DFT results

We ran hybrid DFT (HSE06) on monoclinic Zn3Mg2S4Se (space group Cm) and found that its a is 20.51 Å, its cell parameter along the b axis is 3.941 Å, its c-axis length is 5.571 Å, its mass per unit volume is 3.464 g/cm^3, its mean nearest-neighbour (NN) spacing is 2.382 Å and its lattice parameter β (conventional cell) is 105.8 deg.
When hexagonal WZrN2 (space group P-6) is calculated with DFT (r2SCAN), the a is 5.273 Å and the c-axis length is 5.863 Å.
When the monoclinic In3Ag8(100) surface (space group C2/m) (9.0 Å film) is calculated with DFT (PBEsol) (remark: doubtful), the N(E) within ~0.2 eV of E_F is 0.414 states/eV per atom.
We ran WC on Hf substituting for Ti in TiCo2Al2 (space group I4/mmm) (1 in 5) (remark: doubtful: the average over energy may be far from the value at the Fermi level itself, and can even change the other way) and found that its N(E) within ~0.4 eV of E_F is 0.937 states/eV per atom and its spin polarization near the Fermi level is -30.89 %.
We ran r²SCAN+rVV10 on rhombohedral Sn4AgRh2 (space group R-3m) and found that its N(E) within ~0.4 eV of E_F is 0.393 states/eV per atom.
When tetragonal CrV8 (space group I4/mmm) is calculated with DFT (PBEsol), the V/N is 12.7 Å³ per atom.
When zinc on the aluminum site (site 3 of 3) in tetragonal Al5GaP6 (space group P-4m2) (1 in 20) is calculated with DFT (r2SCAN), the energy of substitution is 1.72 eV.
We ran DFT (r2SCAN) on the monoclinic Al2Ga3P4Sb(010) surface (space group Cm) (3.9 Å film) and found that its VBM depth below vacuum is 5.76 eV.
We ran DFT (r2SCAN) on the tetragonal AuCuRb2Cl2Br4(100) surface (space group I4/mmm) (7.4 Å film) and found that its EA is 5.19 eV.
We ran DFT (PBEsol) on the monoclinic Y4LaAs5(110) surface (space group C2/m) (7.8 Å film) and found that its VBM depth below vacuum is 4.03 eV.
When the tetragonal Zn2CdPbSe4(100) surface (space group I-4) (15.3 Å film) is calculated with vdW-DF2, the VBM depth below vacuum is 5.52 eV.
We ran DFT (PBEsol) on a neutral missing tantalum atom (next to 8 Ta) in tetragonal Ta3Ti (space group P4/mmm) (32-atom cell) and found that its N(E) within ~0.4 eV of E_F is 1.392 states/eV per atom.